First-principles data

hexagonal TaMnFe4 (P-6m2) by SevenNet-l3i5 (machine-learned potential) -> formation energy per atom -0.1 eV per atom